Simulation summary

Task: estimate the r2SCAN+rVV10 result for the reaction Al* + DME(g) → Al(DME)* (DME = 1,2-dimethoxyethane) at a top Al atom (originally bonded to 6 F) on α-AlF$_{3}$(01$\bar{1}$2) at its sixfold-coordinated site (1.92 nm² cell) (remark: not checked against measurements).
Answer: ΔE of ligand uptake -2.76 eV

Task: estimate the LC-ωPBE-D3(BJ)/SMD//B3LYP-D4 with no outer waters result for the aqueous conversion of [Hg(C5H7O2)(H2O)3]⁺ (roughly seesaw, singlet, ligand bound by 1 C) to [Hg(C5H7O2)(H2O)2]⁺ (T-shaped, singlet, ligand bound by 1 C) (balanced by liquid water; ligand, in any protonation state: acetylacetonate) (remark: not checked against measurements).
Answer: standard-state Gibbs free energy change (25 °C) -0.7 kJ mol⁻¹

Task: estimate the DD-PBE0 on HSE06 geometries result for Y on Zr's site next to interstitial H in HfZrO4 [Pc] (polar orthorhombic phase, Hf and Zr in alternate (001) planes, charge +1, spin 1/2, about C1 symmetry) (remark: a lower, rearranged state exists).
Answer: summed spin population Σρ(H) 0.00 electrons, summed spin population Σρ(Hf) -0.03 electrons, summed spin population Σρ(O) 1.04 electrons, summed spin population Σρ(Y) 0.00 electrons and summed spin population Σρ(Zr) -0.01 electrons

Q: What does PBE0-D3(BJ)//ωB97X-D3(BJ) give for an intermediate of the gas-phase insertion HfF4 + SiF2 → Hf(SiF3)F3 (singlet, with both the old and the new bonds) (remark: not checked against measurements)?
A: The enthalpy relative to the separated reactants at 298 K is -75.5 kJ mol⁻¹.

Task: estimate the ωB97X-D3(BJ) result for the gas-phase ligand exchange NbBr5 + BCl3 → NbBr4Cl + BBrCl2.
Answer: ΔS$_{TS}$ (298 K, 1 bar, singlet, step 1 of 2, vs. separated reactants) -172.3 J/(mol K) and ΔZPVE (TS minus isolated reactants, singlet PES, step 1 of 2) 0.8 kJ mol⁻¹

Q: What does RPBE//r2SCAN+rVV10 give for the removal of one surface atom as NH3(g) on GaN(0001) surface precovered with 3/4 ML OH and 1/4 ML H$_{2}$O atop Ga, with 5.7 HF per nm² then adsorbed (1.05 nm² cell) (remark: not checked against measurements; a rebuilt layer, which a real surface needn't reach; an upper bound; the polar slab has an unscreened field; the starting surface has a lower form)?
A: The lowest removal energy found among the sites, with any ligands supplied by the surface is 0.90 eV.

Q: What does DD-RSH-CAM give for the $\mathrm{Ca_{Mg}}$ defect in ZnMgO$_{2}$ [Pmc2$_{1}$] (an ordered alloy)?
A: The zero-phonon transition energy for electron capture by the q = +1 defect is 4.50 eV, the Franck-Condon shift d$_{FC}$ for capture of an electron by a center of charge +1 is 1.21 eV, the mean energy of the phonons coupled to electron capture by a center of charge +1 is 49 meV, the lower limit of the Huang-Rhys parameter for electron capture at q = +1 is 24.5, the classical energy barrier to non-radiative electron capture by the defect in charge state +1 is 2.25 eV and the luminescence peak if a centre of charge +1 captures an electron radiatively is 3.29 eV.

Q: What does HSE06 on r2SCAN geometries give for a Ga atom (neighbours O at 1.86, 1.88, 1.88 and 1.92 Å; nearest metal Zn at 2.80 Å; 4.9 Å from the defect) at an O vacancy holding one H (charge 0; as H on metal; the missing O was bonded to 3 Ga; nearest metals Ga at 1.7 Å, Ga at 1.9 Å, Ga at 2.3 Å, Zn at 3.4 Å and Zn at 3.7 Å) in gallium zinc oxide (amorphous, 1 Ga per 2 Zn) (remark: not checked against measurements; a learned potential made the glass; it may ionize in a larger cell; this method's Ga and In couplings were 30 to 70% too small in two measured radicals; the isotropic part lacks core polarization; this form is never the stable one in HSE06)?
A: The isotropic hyperfine parameter for ⁶⁹Ga is 169 MHz, the principal ⁶⁹Ga hyperfine coupling constant of smallest magnitude is 165 MHz, the principal value of A(⁶⁹Ga) with the second-largest magnitude is 166 MHz and the ⁶⁹Ga hyperfine tensor eigenvalue of greatest magnitude is 177 MHz.

Task: estimate the HSE06 on r2SCAN geometries result for an O atom (of a hydroxyl; neighbours Ga at 1.84 Å (which has 4 O), In at 2.11 Å (6 O); H at 1.002 Å; 1.0 Å from the defect) at an O vacancy holding two H (charge +2; as one H on metal and a hydroxyl; the missing O was bonded to 1 In, 1 Ga and 1 Zn; nearest metals Zn at 1.9 Å, Ga at 2.1 Å, In at 2.9 Å, Ga at 3.3 Å and Ga at 3.3 Å) in non-crystalline In–Ga–Zn oxide with [In]:[Ga]:[Zn] = 1:2:1 (remark: such values missed their lab check; a learned potential made the glass; the sign means little, as η is near 1).
Answer: nuclear quadrupole coupling constant C_Q of ¹⁷O 5.74 MHz and quadrupolar asymmetry 0.80

Q: What does rev-vdW-DF2 give for substitutional Mo at the Ru site 4.2 Å below the Al/Ru-terminated RuAl(110) surface (remark: this method missed its lab check on pure metals)?
A: The E$_{sub}$ (Mo replacing Ru, solid Mo and Ru as references) is 1.09 eV.

Task: estimate the r²SCAN result for Be on Zr's site in amorphous ZrB2 (mean over sites) (remark: not checked against measurements; a learned potential made the glass).
Answer: energy of substitution with Be and Zr chemical potentials taken from the bulk elements 2.70 eV

Q: What does r2SCAN on HSE06 geometries give for the $\mathrm{Mg_{C}}$–$\mathrm{O_{C}}$ center in diamond (carbon) (charge +1, spin 3/2, about Cs symmetry, nucleus: C with 4 C at 1.52 to 1.55 Å, 5.38 Å from the atom with the most spin, mean of 2 alike) (remark: the ground state is unsure; in a test radical the isotropic part was over 25% off the all-electron value)?
A: The isotropic ¹³C hyperfine coupling constant is 10.3 MHz and the ¹³C anisotropic hyperfine parameter b (A∥ = a + 2b) is 1.85 MHz.

Task: estimate the rev-vdW-DF2 result for the band of the rock of GeH3 bonded to Si (mixed with the motion of the slab's own bonds; 2 modes per cell) at the reacting site after the step GeH4(g) → GeH3* + H* (at the two atoms of one dimer (bare Si and bare Sn)) on (2×1) reconstruction of clean Si(001) (2.4 nm² cell) (remark: not checked against measurements; the product may have lower forms).
Answer: surface-normal component of the infrared intensity per cell 1.6 km/mol

Task: estimate the HSE06 on r2SCAN geometries result for a single interstitial Rh atom in a-MgAl$_{2}$O$_{4}$ (charge 0, mean over cells) (remark: not checked against measurements; a learned potential made the glass; a lower path may be missing).
Answer: barrier to diffuse 10 Å from its lowest-energy site 2.18 eV

Q: What does LAK on r2SCAN geometries give for an O atom (bonded to 1 Ga and 2 Zn; 3.92 Å from the defect) at interstitial H (charge -1; as a hydroxyl; nearest metals Zn at 2.4 Å, Ga at 2.5 Å, Ga at 2.6 Å, Zn at 2.6 Å and Ga at 2.9 Å) in gallium zinc oxide (amorphous, 1 Ga per 1 Zn) (remark: such values missed their lab check; a learned potential made the glass; metals trap two of the electrons)?
A: The nuclear quadrupole coupling constant C_Q of ¹⁷O is 4.75 MHz.

Task: estimate the r2SCAN molecular dynamics result for one impact of a neutral 25 eV Cl atom on clean Mo(110) (incident along the normal, aimed at a point 0.1 Å from the highest Mo atom, on a line that passes 0.10 Å from Mo at the top and 1.47 Å from Mo 2.1 Å below the top, slab at 0 K, depths below the host's highest atom, negative above it) (remark: one trajectory, not a mean).
Answer: E$_{k}$(slab) after 0.7 fs 0.00 eV, E$_{k}$(slab) after 5.9 fs 0.00 eV, E$_{k}$(slab) after 11 fs 0.01 eV, E$_{k}$(slab) after 16.2 fs 0.17 eV, E$_{k}$(slab) after 20.4 fs 5.88 eV and E$_{k}$(slab) after 28.6 fs 18.56 eV

Q: What does RPBE ΔSCF on r2SCAN+rVV10 geometries give for a Cl atom (in Cl2Sn; bonded to Sn, and to Si of the surface; one of 2 alike) of reacted SnCl4 (split into Cl2Sn (on Co and Si) and 2 × Cl (on Co and Si)) on adsorbate-free CoSi$_{2}$(111) cut to expose an intact Si-Co-Si sandwich layer (coverage 0.91 per nm²) (remark: its lab check passed, but had no case like this; other products may be lower)?
A: The Cl 2p3/2 core-level binding energy relative to E$_{F}$ (calibrated against one experimental peak) is 198.66 eV.

Q: What does PBEsol + Kubo-Greenwood give for randomly placed Ni atoms on Si sites in Ni2Si [Pnma] (12.0 per 100 lattice sites, or 36% of the Si sites, begun with parallel moments, atoms at rest, averaged over directions) (remark: a cell changed shape, which a film might not allow)?
A: The residual electrical resistivity of the up-spin subband alone (initial moments taken as spin up) is 120 μΩ cm and the residual resistivity ρ_↓ of the spin channel antiparallel to the initial magnetic moments is 120 μΩ cm.

Q: What does PBE0-D3(BJ)/SMD//B3LYP-D4 give for Zr–O bond rupture upon HF$_{2}$⁻ attack on the Zr-silicate model compound ZrF$_{3}$-OSi(OH)$_{3}$ in aqueous media (3 further explicit waters, etchant at 1 mol/L, a path on which the metal first binds the new group) (remark: this method missed its lab check; includes the metal's uptake of water; the metal may hold too few waters; forms with a further bridge, which can be much lower, were left out)?
A: The ΔG‡ of TS4 (Zr–O bond scission) measured from the separated reactants at 25 °C is -71.5 kJ mol⁻¹ and the ΔG of the product complex vs. separated reactants (25 °C) is -111.7 kJ mol⁻¹.

Task: estimate the RPBE//rev-vdW-DF2 result for CH3 adsorbed on Al-terminated Al3Ta(110) precovered with 17.2 Al per nm² (1.4 nm² cell) (remark: the same calculation in rev-vdW-DF2 missed its lab check on clean surfaces; the surface itself rearranges).
Answer: surface binding energy of the adsorbate, E$_{b}$ (negative if bound) -1.52 eV and adsorption energy penalty vs. the clean surface (positive = weaker binding) 0.28 eV

Q: What does r²SCAN give for an O atom (bonded to 1 In and 3 Ga; 3.46 Å from the defect) at an O vacancy (charge 0; the missing O was bonded to 2 In and 2 Ga; nearest metals Ga at 1.0 Å, Ga at 2.2 Å, In at 2.2 Å, In at 2.8 Å and Ga at 3.2 Å) in amorphous In-Ga oxide (In:Ga = 1:5) (remark: such values missed their lab check; a learned potential made the glass)?
A: The nuclear quadrupole coupling constant C_Q of ¹⁷O is 3.79 MHz and the quadrupolar asymmetry is 0.08.

Task: estimate the r2SCAN on r2SCAN+rVV10 geometries result for a C atom (in C2H5Zn; bonded to 3 H and C) of the adsorbed product of the step N-H* + ZnEt2 → N-ZnEt* + C2H6 on AlN(10$\bar{1}$0) with one NH$_{2}$ on each surface Al atom and one H on each surface N atom (coverage 1.08 per nm²) (remark: the product may have lower forms).
Answer: Q$_{Bader}$ of C (ground state) 0.02 e, Bader charge on core-ionised C, counting the hole's positive charge -1.10 e and adsorbate's uptake of Bader electrons in response to core ionisation (overstates the charge transfer) 0.14

Task: estimate the ωB97X-D3(BJ) result for the transition state for gas-phase ligand exchange between SiHBr$_{3}$ and AlH$_{3}$ to give SiH$_{2}$Br$_{2}$ and AlH$_{2}$Br (singlet path).
Answer: length of the breaking Si–Br bond 2.56 Å, Mayer bond order of the breaking Si–Br bond 0.60, length of the breaking Al–H bond 1.71 Å, Mayer bond order of the breaking Al–H bond 0.37, r_Si–H (forming bond) 1.62 Å and forming-bond Si-H Mayer BO 0.55

Q: What does HSE give for substitutional Ga on the As site near the interface of Al$_{2}$O$_{3}$ on In$_{0.5}$Ga$_{0.5}$As(110) (5.1 Å into the In0.5Ga0.5As from interface 1, the upper (110) face of In0.5Ga0.5As against Al2O3, at a site bonded to 2 Ga + 2 In) (remark: one site in one model)?
A: The net spin moment, q = -2 is 0.00 μB, the d(Ga–Ga), shortest bond of the Ga atom, q = -2 is 2.383 Å and the q$_{IAO}$(Ga), charge state -2 is -0.46 e.